Calculated properties

orthorhombic CaCu₂O₂ (Pnma), element: Ca by r²SCAN+U, harmonic -> single-axis r.m.s. atomic displacement √⟨u²⟩ of Ca at T = 298 K (r2SCAN with Hubbard U) 0.102 angstrom